r2SCAN run on YPt2 (Fd-3m) (remark: metallic, and in good metals electrons carry most of the heat) finished: bulk over shear modulus = 2.22, longitudinal sound speed = 4.48 km/s, transverse sound speed = 2.38 km/s, mean sound speed = 2.66 km/s, Debye temperature = 298 K, minimum lattice thermal conductivity = 0.73 W/(m K)
r2SCAN+rVV10 run on Ag(PF6)2 (P-1) finished: bulk over shear modulus = 2.28, longitudinal sound speed = 3.16 km/s, transverse sound speed = 1.66 km/s, mean sound speed = 1.86 km/s, Debye temperature = 243 K, minimum lattice thermal conductivity = 0.70 W/(m K)
r2SCAN run on ZrY4As5 (#87) (remark: metallic, and in good metals electrons carry most of the heat) finished: bulk over shear modulus = 1.45, longitudinal sound speed = 5.47 km/s, transverse sound speed = 3.27 km/s, mean sound speed = 3.62 km/s, Debye temperature = 376 K, minimum lattice thermal conductivity = 0.81 W/(m K)
r2SCAN run on Rh2NiYB (#123) (remark: metallic, and in good metals electrons carry most of the heat) finished: bulk over shear modulus = 2.26, longitudinal sound speed = 5.83 km/s, transverse sound speed = 3.08 km/s, mean sound speed = 3.44 km/s, Debye temperature = 426 K, minimum lattice thermal conductivity = 1.2 W/(m K)
r2SCAN run on Co2Mg2Y7 (#44) (remark: metallic, and in good metals electrons carry most of the heat) finished: bulk over shear modulus = 2.33, longitudinal sound speed = 3.98 km/s, transverse sound speed = 2.08 km/s, mean sound speed = 2.32 km/s, Debye temperature = 229 K, minimum lattice thermal conductivity = 0.50 W/(m K)
r2SCAN run on In4PdY5 (#123) (remark: metallic, and in good metals electrons carry most of the heat) finished: bulk over shear modulus = 2.33, longitudinal sound speed = 3.99 km/s, transverse sound speed = 2.08 km/s, mean sound speed = 2.33 km/s, Debye temperature = 236 K, minimum lattice thermal conductivity = 0.52 W/(m K)
r2SCAN run on Sc2MnZn3 (P63/mmc) (remark: metallic, and in good metals electrons carry most of the heat) finished: bulk over shear modulus = 1.58, longitudinal sound speed = 5.33 km/s, transverse sound speed = 3.12 km/s, mean sound speed = 3.46 km/s, Debye temperature = 402 K, minimum lattice thermal conductivity = 0.98 W/(m K)
r2SCAN run on MoTaTi2 (#71) (remark: metallic, and in good metals electrons carry most of the heat) finished: bulk over shear modulus = 2.46, longitudinal sound speed = 5.26 km/s, transverse sound speed = 2.70 km/s, mean sound speed = 3.03 km/s, Debye temperature = 352 K, minimum lattice thermal conductivity = 0.91 W/(m K)
r2SCAN run on Nb2SrO6 (#12) finished: bulk over shear modulus = 2.04, longitudinal sound speed = 5.87 km/s, transverse sound speed = 3.20 km/s, mean sound speed = 3.56 km/s, Debye temperature = 433 K, minimum lattice thermal conductivity = 1.1 W/(m K)
r2SCAN+rVV10 run on AgTaO7Se2 (#63) finished: bulk over shear modulus = 1.33, longitudinal sound speed = 4.14 km/s, transverse sound speed = 2.54 km/s, mean sound speed = 2.80 km/s, Debye temperature = 348 K, minimum lattice thermal conductivity = 0.89 W/(m K)
r2SCAN run on MgMnSn (P4/nmm) (remark: metallic, and in good metals electrons carry most of the heat) finished: bulk over shear modulus = 1.82, longitudinal sound speed = 4.24 km/s, transverse sound speed = 2.39 km/s, mean sound speed = 2.66 km/s, Debye temperature = 287 K, minimum lattice thermal conductivity = 0.66 W/(m K)
r2SCAN run on Fe3Rh4Zn (Pmmm) (remark: metallic, and in good metals electrons carry most of the heat) finished: bulk over shear modulus = 2.09, longitudinal sound speed = 5.87 km/s, transverse sound speed = 3.17 km/s, mean sound speed = 3.54 km/s, Debye temperature = 444 K, minimum lattice thermal conductivity = 1.2 W/(m K)
r2SCAN+rVV10 run on PdTa2Se4S2 (#12) (remark: metallic, and in good metals electrons carry most of the heat) finished: bulk over shear modulus = 1.84, longitudinal sound speed = 3.13 km/s, transverse sound speed = 1.76 km/s, mean sound speed = 1.95 km/s, Debye temperature = 209 K, minimum lattice thermal conductivity = 0.48 W/(m K)
r2SCAN run on SrRhAs2 (Cmcm) (remark: metallic, and in good metals electrons carry most of the heat) finished: bulk over shear modulus = 2.92, longitudinal sound speed = 4.31 km/s, transverse sound speed = 2.09 km/s, mean sound speed = 2.35 km/s, Debye temperature = 252 K, minimum lattice thermal conductivity = 0.61 W/(m K)
r2SCAN run on AuPd2Sb (#225) (remark: metallic, and in good metals electrons carry most of the heat) finished: bulk over shear modulus = 7.15, longitudinal sound speed = 3.69 km/s, transverse sound speed = 1.27 km/s, mean sound speed = 1.44 km/s, Debye temperature = 166 K, minimum lattice thermal conductivity = 0.52 W/(m K)
r2SCAN run on La3AgIn2 (P4/mmm) (remark: metallic, and in good metals electrons carry most of the heat) finished: bulk over shear modulus = 2.32, longitudinal sound speed = 3.39 km/s, transverse sound speed = 1.77 km/s, mean sound speed = 1.98 km/s, Debye temperature = 190 K, minimum lattice thermal conductivity = 0.40 W/(m K)